DFT results

| formula | space group | case | functional | result |
|---|---|---|---|---|
| CuNiSe2 | P-1 | (010) surface, no spin | RPBE | surface energy 0.16 J/m^2 |
| monoclinic Rh4GeAs3 | Pm | - | DFT-r2SCAN | V/N 15.4 Å3/atom |